| crystal | symmetry | system | functional | result |
|---|---|---|---|---|
| cubic YSc3O6 | Ia-3, #206 | point defect Zr_Y, defect formation energy minimized over growth conditions | r2SCAN with HSE06 band edges | defect formation energy at the valence band maximum (q = +1) -4.38 eV; defect formation energy at the valence band maximum (q = 0) 0.46 eV; defect formation energy at the valence band maximum (q = -1) 5.55 eV |
| monoclinic ScAl3N4 | Cm, #8 | point defect Mg_Al, lattice site 2a (0.24 0 0.9), growth environment most favourable for its incorporation | r2SCAN with HSE06 band edges | defect formation energy at the valence band maximum (q = +1) 2.53 eV; defect formation energy at the valence band maximum (q = 0) 1.66 eV; defect formation energy at the valence band maximum (q = -1) 2.76 eV |
| tetragonal Al2SiTe | I-42d, #122 | point defect Si_Te, defect formation energy minimized over growth conditions | r2SCAN+rVV10 with HSE06 band edges | defect formation energy at the valence band maximum (q = 0) 2.57 eV; defect formation energy at the valence band maximum (q = -1) 2.67 eV; defect formation energy at the valence band maximum (q = -2) 3.12 eV |
| AgRuO4 | I41/a | (001) surface, ending in 2 O over AgRu, pattern: 1 of 2 that end so | DFT (r2SCAN) | O surface-atom displacement along the outward normal, referenced to the slab center 0.08 Å |
| α-cesium hydrogen difluoride | I4/mcm, #140 | (112)-oriented surface, F termination above Cs2H2F2, from the bulk band edges | hybrid DFT (HSE06) | ionization energy 8.47 eV |
| sphalerite-type cadmium telluride | - | P_Te–P_Te pair | hybrid DFT (HSE06) | pair binding energy (P_Te^1- + P_Te^1- -> (P_Te–P_Te)^2-, energy released on pairing) -0.32 eV |
| orthorhombic Co3C (tricobalt carbide) | Pnma, #62 | - | DFT (r2SCAN) | magnetization M 0.98 μ_B/atom |
| Sr2Ag2Sn | C2/c | (001) surface, ending in half a plane of Sn over Sr | DFT (r2SCAN) | surface energy γ 0.84 J/m^2 |
| hexagonal CaGa2As2 | P63/mmc, #194 | (10-11)-oriented surface, a half-occupied layer of CaGa2 termination above Ga | DFT (r2SCAN) | Ca surface-atom displacement along the outward normal, referenced to the slab center -0.19 Å |
| hexagonal La3PdAl3Ge2 | P-62m, #189 | (10-10)-oriented surface, La termination above Ge | DFT (r2SCAN) | directionally averaged tensile surface stress 0.9 N/m |
| orthorhombic CsLiHgS2 | Cmme, #67 | point defect Cs_Hg | r2SCAN+rVV10 with HSE06 band edges | unpaired electron count at charge +1 0.00; unpaired electron count at charge 0 1; unpaired electron count at charge -1 0.00 |
| natrotantite (Na2Ta4O11) | - | electron trapped by its own lattice distortion | DFT (r2SCAN) | trapping energy E_trap 0.21 eV; level depth from the CBM (E_CBM − E) 0.93 eV; lattice distortion energy 0.72 eV |